Simulation summary

Crystal; Symmetry; Theory; Result
Ba-Sn-Bi compound BaSn4Bi2; C2/m; r²SCAN+rVV10; "bare Drude plasma energy 4.86 eV; minimum principal-axis bare plasma energy ħω_p,min 4.66 eV; ħω of the lowest plasmon 12.34 eV; localised surface plasmon Q factor (−ε1/ε2) for 633 nm light 0.52; opaque-surface solar absorptance α_sol 29 %; visible light transmittance of a 10 nm film 15 %"
Pd-Pt-Cu compound PdPt2Cu; Imma; r2SCAN meta-GGA; "bare Drude plasma energy 6.74 eV; minimum principal-axis bare plasma energy ħω_p,min 6.26 eV; localised surface plasmon Q factor (−ε1/ε2) for 633 nm light 1.0; opaque-surface solar absorptance α_sol 22 %; visible light transmittance of a 10 nm film 23 %; width of the photon-energy range with hyperbolic dispersion 0.00 eV"
Ca-Cu-Ga compound Ca3Cu9Ga2; Immm; r2SCAN meta-GGA; "bare Drude plasma energy 4.84 eV; minimum principal-axis bare plasma energy ħω_p,min 2.79 eV; ħω of the lowest plasmon 11.84 eV; localised surface plasmon Q factor (−ε1/ε2) for 633 nm light 0.90; opaque-surface solar absorptance α_sol 31 %; visible light transmittance of a 10 nm film 39 %"
Sr-Pt-Al compound Sr2Pt4Al5; Fmmm; r2SCAN meta-GGA; "bare Drude plasma energy 3.35 eV; minimum principal-axis bare plasma energy ħω_p,min 2.85 eV; ħω of the lowest plasmon 12.17 eV; localised surface plasmon Q factor (−ε1/ε2) for 633 nm light 0.27; opaque-surface solar absorptance α_sol 40 %; visible light transmittance of a 10 nm film 27 %"
lanthanum nickel oxide (LaNiO3); I4/mcm; r²SCAN+U; "bare Drude plasma energy 3.06 eV; minimum principal-axis bare plasma energy ħω_p,min 2.90 eV; ħω of the lowest plasmon 10.77 eV; opaque-surface solar absorptance α_sol 70 %; visible light transmittance of a 10 nm film 74 %; width of the photon-energy range with hyperbolic dispersion 0.00 eV"
Nb4BTe5; C2/m; r2SCAN meta-GGA; "bare Drude plasma energy 2.19 eV; minimum principal-axis bare plasma energy ħω_p,min 0.98 eV; ħω of the lowest plasmon 19.01 eV; opaque-surface solar absorptance α_sol 53 %; visible light transmittance of a 10 nm film 31 %; width of the photon-energy range with hyperbolic dispersion 0.00 eV"
Zr-Pd-In compound ZrPd8In2; C2/m; r2SCAN meta-GGA; "bare Drude plasma energy 3.64 eV; minimum principal-axis bare plasma energy ħω_p,min 3.43 eV; localised surface plasmon Q factor (−ε1/ε2) for 633 nm light 0.06; opaque-surface solar absorptance α_sol 39 %; visible light transmittance of a 10 nm film 21 %; width of the photon-energy range with hyperbolic dispersion 0.00 eV"
LaNi6Cu6; Immm; r2SCAN meta-GGA; "bare Drude plasma energy 3.57 eV; minimum principal-axis bare plasma energy ħω_p,min 2.85 eV; ħω of the lowest plasmon 9.51 eV; localised surface plasmon Q factor (−ε1/ε2) for 633 nm light 0.20; opaque-surface solar absorptance α_sol 37 %; visible light transmittance of a 10 nm film 24 %"
LaMg3Pd2; P6/mmm; r2SCAN meta-GGA; "bare Drude plasma energy 4.33 eV; minimum principal-axis bare plasma energy ħω_p,min 3.46 eV; ħω of the lowest plasmon 7.93 eV; localised surface plasmon Q factor (−ε1/ε2) for 633 nm light 0.98; opaque-surface solar absorptance α_sol 34 %; visible light transmittance of a 10 nm film 45 %"
ZrTaGa2; Pnma; r2SCAN meta-GGA; "bare Drude plasma energy 3.35 eV; minimum principal-axis bare plasma energy ħω_p,min 2.83 eV; ħω of the lowest plasmon 17.18 eV; opaque-surface solar absorptance α_sol 46 %; visible light transmittance of a 10 nm film 24 %; width of the photon-energy range with hyperbolic dispersion 0.00 eV"
Heusler Ni2MnAl; -; r2SCAN meta-GGA; "bare Drude plasma energy 6.85 eV; ħω of the lowest plasmon 16.23 eV; opaque-surface solar absorptance α_sol 40 %; visible light transmittance of a 10 nm film 34 %; mean interband ε″ (800–2500 nm) 6.8"
indium molybdenum sulfide (InMoS2); P63/mmc; r²SCAN+rVV10; "bare Drude plasma energy 5.60 eV; minimum principal-axis bare plasma energy ħω_p,min 3.83 eV; ħω of the lowest plasmon 9.23 eV; opaque-surface solar absorptance α_sol 50 %; visible light transmittance of a 10 nm film 44 %; width of the photon-energy range with hyperbolic dispersion 0.00 eV"
La-Mg-Zn compound LaMg6Zn6; Immm; r2SCAN meta-GGA; "bare Drude plasma energy 4.81 eV; minimum principal-axis bare plasma energy ħω_p,min 3.77 eV; ħω of the lowest plasmon 11.75 eV; localised surface plasmon Q factor (−ε1/ε2) for 633 nm light 0.93; opaque-surface solar absorptance α_sol 26 %; visible light transmittance of a 10 nm film 16 %"
ordered CaIn0.8Ga0.2; P4/mmm; r2SCAN meta-GGA; "bare Drude plasma energy 6.10 eV; minimum principal-axis bare plasma energy ħω_p,min 6.04 eV; ħω of the lowest plasmon 10.91 eV; localised surface plasmon Q factor (−ε1/ε2) for 633 nm light 1.0; opaque-surface solar absorptance α_sol 32 %; visible light transmittance of a 10 nm film 40 %"
gadolinium cobalt carbide (GdCoC); P42/mmc; r2SCAN meta-GGA; "bare Drude plasma energy 1.92 eV; minimum principal-axis bare plasma energy ħω_p,min 1.86 eV; ħω of the lowest plasmon 15.51 eV; opaque-surface solar absorptance α_sol 52 %; visible light transmittance of a 10 nm film 28 %; width of the photon-energy range with hyperbolic dispersion 0.00 eV"
A15 Mo3Ga; -; r2SCAN meta-GGA; "bare Drude plasma energy 4.34 eV; ħω of the lowest plasmon 22.10 eV; opaque-surface solar absorptance α_sol 38 %; visible light transmittance of a 10 nm film 13 %; mean interband ε″ (800–2500 nm) 51"